{"compound": "TiNi4Au", "space_group": "F-43m", "method": "optB88-vdW", "density of states within about 0.2 eV of the Fermi energy [states/eV per atom]": 0.678}
{"compound": "AlPbSb", "space_group": "P-3m1", "method": "BLYP", "density of states within about 0.2 eV of the Fermi energy [states/eV per atom]": 0.224}
{"compound": "Co2RuSi2", "space_group": "R3m", "method": "DFT (LDA)", "density of states within about 0.2 eV of the Fermi energy [states/eV per atom]": 0.921, "spin polarization P close to the Fermi level [%]": -15.53, "largest single-site spin moment (m_max) [Bohr magnetons]": 0.380}
{"compound": "TiRhCoCu", "space_group": "F-43m", "method": "SCAN", "density of states within about 0.2 eV of the Fermi energy [states/eV per atom]": 0.822, "mean Fermi speed [10⁵ m/s]": 2.420, "spin polarization P close to the Fermi level [%]": -72.63, "largest single-site spin moment (m_max) [Bohr magnetons]": 1.400}
{"compound": "Au3In4Sn", "space_group": "P4mm", "method": "rSCAN", "density of states within about 0.2 eV of the Fermi energy [states/eV per atom]": 0.326}
{"compound": "Nb5Ru", "space_group": "P4/mmm", "system": "under biaxial strain of -1% in the (001) plane", "method": "DFT (PBEsol)", "density of states within about 0.2 eV of the Fermi energy [states/eV per atom]": 0.712, "energy relative to the unstrained structure [meV atom⁻¹]": 4.355, "direction-averaged in-plane stress σip (positive for tension) [GPa]": -3.723}
{"compound": "HfZr2O", "space_group": "C2", "system": "at 9 gigapascals", "method": "MGGAC", "density of states within about 0.2 eV of the Fermi energy [states/eV per atom]": 0.493}
{"compound": "Y3PdIn5", "space_group": "P-62m", "method": "DFT (LDA)", "density of states within about 0.2 eV of the Fermi energy [states/eV per atom]": 0.330}
{"compound": "Ag8Pd", "space_group": "P-3m1", "method": "HSEsol", "density of states within about 0.2 eV of the Fermi energy [states/eV per atom]": 0.235}
{"compound": "RuCo3GeSi3", "space_group": "R3", "system": "(0001) biaxial strain, ε∥ = -3%, ε⊥ = 0", "method": "DFT (LDA)", "density of states within about 0.2 eV of the Fermi energy [states/eV per atom]": 0.718, "largest single-site spin moment (m_max) [Bohr magnetons]": 0.002}
{"compound": "SbNiF6", "space_group": "R-3", "system": "at 3 gigapascals", "method": "SCAN", "density of states within about 0.2 eV of the Fermi energy [states/eV per atom]": 0.226, "spin polarization P close to the Fermi level [%]": -86.25, "largest single-site spin moment (m_max) [Bohr magnetons]": 1.703}
{"compound": "HgGe2SnSe4", "space_group": "Cmmm", "method": "rMS-RPBEl", "density of states within about 0.2 eV of the Fermi energy [states/eV per atom]": 0.210}
{"compound": "Mg2In6N", "space_group": "Fm-3m", "method": "DFT (PBEsol)", "remark": "doubtful", "density of states within about 0.2 eV of the Fermi energy [states/eV per atom]": 0.328}
{"compound": "MnP-type iridium monosilicide", "system": "under biaxial strain of +0.5% in the (001) plane", "method": "SCAN", "density of states within about 0.2 eV of the Fermi energy [states/eV per atom]": 0.421}
{"compound": "SrAuAs", "space_group": "P-6m2", "system": "+1.2% biaxial strain in the (0001) plane", "method": "DFT (LDA)", "density of states within about 0.2 eV of the Fermi energy [states/eV per atom]": 0.229, "mean Fermi speed [10⁵ m/s]": 3.839, "energy relative to the unstrained structure [meV atom⁻¹]": 4.230, "direction-averaged in-plane stress σip (positive for tension) [GPa]": 2.435}
{"compound": "Ca2TaO4", "space_group": "I4/mmm", "method": "TM", "density of states within about 0.2 eV of the Fermi energy [states/eV per atom]": 0.372}